Calculated properties

near-interfacial oxygen vacancy in the Al2O3/GaN(0001) system, Ga-face (0001) GaN/amorphous Al2O3 interface 1, 1.1 Å on the a-Al2O3 side, bonded to 2 Al + 1 Ga
functional: DFT (r2SCAN)
remark: one site in one model; a metastable level in HSE06; includes a wider rearrangement of the stack; not converged with the cell's size; a lower structure may be missing; the same calculation in HSE06 missed its lab check
+2/+1 trap level above the GaN valence band edge: 1.85 eV

near-interfacial nitrogen vacancy in the SiO2/GaN(1-100) system, interface 2, 4.4 Å into GaN, 4×Ga coordination
functional: DFT (r2SCAN)
remark: one site in one model; one charge is only metastable; the same calculation in HSE06 missed its lab check
+3/+2 trap level above the GaN valence band edge: -0.19 eV
+3/+1 trap level above the GaN valence band edge: -0.18 eV
+2/+1 trap level above the GaN valence band edge: -0.18 eV
0/-1 trap level above the GaN valence band edge: 2.56 eV